Calculated properties

- a-Co65Nb20Hf10Si5: r²SCAN (remark: a learned potential made the glass; this method failed its lab check) vibrational contribution to the thermal conductivity at 300 K 0.66 W/(m·K)
- a-Cu55Fe21Al19P5: r²SCAN (remark: a learned potential made the glass; some cells are partly ordered; this method failed its lab check) vibrational contribution to the thermal conductivity at 300 K 0.74 W/(m·K)
- amorphous Fe67B20W8Zr5: r²SCAN (remark: a learned potential made the glass; this method failed its lab check) vibrational contribution to the thermal conductivity at 300 K 0.70 W/(m·K)
- a-Co58Fe5B12P25: r²SCAN (remark: a learned potential made the glass; this method failed its lab check) vibrational contribution to the thermal conductivity at 300 K 0.80 W/(m·K)
- a-Co74B19P7: r²SCAN (remark: a learned potential made the glass; this method failed its lab check) vibrational contribution to the thermal conductivity at 300 K 0.90 W/(m·K)
- a-Co75Nb10Si15: r²SCAN (remark: a learned potential made the glass; some cells are partly ordered; this method failed its lab check) vibrational contribution to the thermal conductivity at 300 K 0.86 W/(m·K)
- amorphous Co67Fe21Hf12: r²SCAN (remark: a learned potential made the glass; some cells are partly ordered; this method failed its lab check) vibrational contribution to the thermal conductivity at 300 K 0.73 W/(m·K)
- amorphous Fe60Al19B14Si7: r²SCAN (remark: a learned potential made the glass; this method failed its lab check) vibrational contribution to the thermal conductivity at 300 K 0.87 W/(m·K)
- a-Co73Zr15Ni12: r²SCAN (remark: a learned potential made the glass; some cells are partly ordered; this method failed its lab check) vibrational contribution to the thermal conductivity at 300 K 0.87 W/(m·K)
- a-Fe81Co9B10: r²SCAN (remark: a learned potential made the glass; this method failed its lab check) vibrational contribution to the thermal conductivity at 300 K 0.94 W/(m·K)
- a-Co55Fe21Zr14B10: r²SCAN (remark: a learned potential made the glass; this method failed its lab check) vibrational contribution to the thermal conductivity at 300 K 0.80 W/(m·K)
- a-Co34Fe29Ta13B24: r²SCAN (remark: a learned potential made the glass; this method failed its lab check) vibrational contribution to the thermal conductivity at 300 K 0.64 W/(m·K)
- a-Co75Ga12Zr7B6: r²SCAN (remark: a learned potential made the glass; this method failed its lab check) vibrational contribution to the thermal conductivity at 300 K 0.85 W/(m·K)
- amorphous Fe77P16C7: r²SCAN (remark: a learned potential made the glass; this method failed its lab check) vibrational contribution to the thermal conductivity at 300 K 0.86 W/(m·K)
- a-Fe65Co24B11: r²SCAN (remark: a learned potential made the glass; this method failed its lab check) vibrational contribution to the thermal conductivity at 300 K 0.95 W/(m·K)
- a-Fe82Nb5B13: r²SCAN (remark: a learned potential made the glass; some cells are partly ordered; this method failed its lab check) vibrational contribution to the thermal conductivity at 300 K 0.89 W/(m·K)